Within r²SCAN, NaLiF2 (Fd-3m) is found to have a magnitude of negative relative to positive mode contributions to the thermal expansion coefficient at 300 K (r2SCAN) of 0.0 %.